formula; symmetry; case; functional; remark; result
LuHgPb; P6₃/mmc; -; HISS; -; computed energy band gap 0.0 eV
MnNi₁₀; C2/m; uniaxially strained by +3.6% along [010], zero transverse strain; DFT-PBEsol; -; "mean density of states in a window of roughly ±0.4 eV centred on E_F 1.453 states/eV per atom; spin polarisation near the Fermi level -44.25 %; maximum local spin moment 3.140 Bohr magnetons; elastic strain energy 11.97 meV atom⁻¹; σ_uniaxial (tensile > 0) 9.820 GPa"
CdAg₂C₂O₆; P3̄; -; MGGAC; -; m_e* 0.54 mₑ
CrFePt₆; P4/mmm; -; DFT (r2SCAN); -; computed energy band gap 0.0 eV
Zr₄Ru₂NiGa; R3̄m; -; SevenNet-0 (machine-learned potential); -; "Hill-averaged shear modulus G_H 23.29 GPa; VRH-averaged elastic modulus E 66.11 GPa; elastic modulus C11 185.1 GPa; elastic modulus C12 135.9 GPa; elastic modulus C13 116.2 GPa; elastic modulus C33 146.6 GPa"
BiHfZr₂N₄; P2/m; -; hybrid DFT (HSE06); -; computed energy band gap 0.0 eV
Eu₂MnH₆; P3̄m1; -; DFT-PBEsol; -; "isotropic aggregate V_S 2.373 km/s; Debye temperature Θ_D from the average sound velocity 370.2 K"
Ti₅WZn₂; I4/mmm; -; DFT (r2SCAN); doubtful: the cell is unstable against strain in DFT; "elastic modulus C11 222.2 GPa; elastic modulus C12 78.22 GPa; elastic modulus C13 116.8 GPa; elastic modulus C33 144.4 GPa; elastic modulus C44 72.51 GPa"
CuIn₂Bi; R3m; under 6 GPa pressure; OFR2; -; computed energy band gap 0.0 eV
PbPd6Bi; P4/mmm; -; DFT (r2SCAN); doubtful; mean density of states in a window of roughly ±0.2 eV centred on E_F 0.478 states/eV per atom
Hf3Zr3PtCu; R3; -; DFT-PBEsol; without LO-TO splitting; ω_max(Γ) 232 cm-1
CoPd4Ni2Fe; P4mm; -; MACE-MPA-0 (machine-learned potential); without LO-TO splitting; ω_max(Γ) 226 cm-1
In₂PAs; Pm; biaxially strained by +2.4% in the (001) plane; DFT (r2SCAN); -; "elastic strain energy 12.39 meV atom⁻¹; mean in-plane stress σ_∥ (positive = tensile) 2.920 GPa"
GeSnC; Ima2; at 9 GPa; DFT-PBEsol; -; average volume per atom 16 Å³ per atom
Fe₂Co₃Cu₃; P4̄m2; -; EAM (force field); -; "elastic modulus C44 89.94 GPa; ν (Hill average) 0.329; longitudinal wave speed c_L in a polycrystal 4.763 km/s; isotropic aggregate V_S 2.407 km/s; Debye temperature Θ_D from the average sound velocity 355.1 K"
Lu3CuO6; P-1; +3% uniaxial strain along [010]; DFT (r2SCAN); -; "lattice constant a 3.439 Å; b-axis lattice constant 5.491 Å; c-axis length 6.760 Å; mass density 9.120 g/cm3; ⟨d_NN⟩ 2.037 Å; shortest Cu–neighbor distance in the first coordination shell 1.848 Å"